Computed values

Calculations on SnZnCu2Se2S2 in Pmn2_1 with DFT (r2SCAN) yield a formation enthalpy of -0.5 eV/atom.
With r²SCAN+rVV10, we obtain for cubic cadmium sulfide in F-43m a κL along the highest-κ direction at 300 K (r2SCAN, BTE) of 12.69 W/m·K.
With DFT (r2SCAN), we obtain for CaTaB4 in Pbam a ⟨ε2^inter⟩ (λ = 800–2500 nm) of 16.7, an average C_abs/V of a small sphere in water (λ = 700–1350 nm) of 6.3 μm² per μm³ and an average C_abs/V of a small sphere in water (λ = 400–700 nm) of 13.0 μm² per μm³.
Calculations on hexaindium heptasulfide in P2_1/m with r²SCAN+rVV10 yield a modulus of rigidity of 24 GPa and a Young's modulus of 62 GPa.
Calculations on CuNpTe2 in P21/c with an independent-particle absorption spectrum (r²SCAN, shifted to HSE06's gap) yield a calculated offset of the absorption edge above Eg of 0.08 eV, a Δn(589 nm) of 0.349 and a refractive index at 589 nm of 3.57.
With DFT (r2SCAN), we obtain for the PtLaSi2 (101) surface in Cmcm a workfunction of 3.9 eV.
With hybrid DFT (HSE06), we obtain for HgAg2O2 in P4_32_12 a calculated min. direct gap of 1.46 eV, a volumetric mass density of 8.61 g cm⁻³ and an energy relative to competing phases of 9 meV atom⁻¹.
Calculations on hafnium in Im-3m with DFT (r2SCAN) yield a formation enthalpy of 0.2 eV/atom.
Calculations on BiRbO2 in C2/c with DFT (r2SCAN) yield a V/N of 22 Å³ per atom.
With r²SCAN, from the optical spectrum, we obtain for 2H-NbTe2 in P63/mmc a plasma frequency ωp of the free electrons of 2.57 eV.
Calculations on Zn3MgSe4 in I-42m with HSE06 with spin-orbit coupling where it matters, at 300 K yield a HSE06 hole DOS mass of 1.20 m_0.
With HSEsol, we obtain for In2GeTe in I-42d a calculated Eg of 0.5 eV.